| Crystal | Symmetry | Theory | Volume [Å³ per atom] |
|---|---|---|---|
| CrMoAs2 | #26 | r²SCAN | 15.1 |
| Pd2Te3 | #148 | r²SCAN | 24.5 |